| formula | space group | case | method | remark | result |
|---|---|---|---|---|---|
| cubic ZrC (zirconium monocarbide) | Fm-3m, cubic | antimony interstitial migration | DFT (r2SCAN) | - | net atomic charge of Sb from Bader analysis, lowest-energy state -0.96 e; magnetic moment of the antimony atom in the minimum-energy configuration 0 μ_B; ΔV<sub>rel</sub> (ground state) 33.1 Å3; minimum Sb-Zr distance in the ground state 2.61 angstrom; minimum Sb-C distance in the ground state 2.75 angstrom |
| TiAlN2 | I41/amd | Sb migration by the vacancy mechanism, an ordered alloy, on N's site, paired with a vacancy of N | DFT (r2SCAN) | - | net atomic charge of Sb from Bader analysis, lowest-energy state -1.80 e; magnetic moment of the antimony atom in the minimum-energy configuration 0 μ_B; ΔV<sub>rel</sub> (ground state) 25.1 Å3; minimum Sb-Al distance in the ground state 2.29 angstrom; minimum Sb-Ti distance in the ground state 2.39 angstrom; minimum Sb-N distance in the ground state 2.87 angstrom |
| Sb on Ti's site in amorphous TiSi | - | mean over sites | DFT (r2SCAN) | a learned potential made the glass | QTAIM charge of Sb -0.44 e; V<sub>Bader</sub>(Sb) 22.6 Å3; local magnetic moment of Sb 0 μ_B; NN distance around Sb 2.66 angstrom |
| cubic RhAl (rhodium aluminide) | Pm-3m, cubic | vacancy-mediated antimony diffusion, starting from Sb on Rh's site and a vacancy of Rh, whose lowest pair has Sb moved to Al's site | DFT (r2SCAN) | - | net atomic charge of Sb from Bader analysis, lowest-energy state 0.00 e; magnetic moment of the antimony atom in the minimum-energy configuration 0 μ_B; ΔV<sub>rel</sub> (ground state) 7.5 Å3; minimum Sb-Rh distance in the ground state 2.58 angstrom; minimum Sb-Al distance in the ground state 2.77 angstrom |
| hexagonal AlNTi<sub>2</sub> | P6<sub>3</sub>/mmc, hexagonal | antimony incorporated on the titanium sublattice (SbTi) | DFT (r2SCAN) | - | q<sub>Bader</sub>(Sb) -1.45 e; magnetic moment on the Sb atom 0 μ_B; V<sub>rel</sub> 9.3 Å3; shortest Sb-Al interatomic distance 2.62 angstrom; shortest Sb-N interatomic distance 2.93 angstrom; shortest Sb-Ti interatomic distance 3.10 angstrom |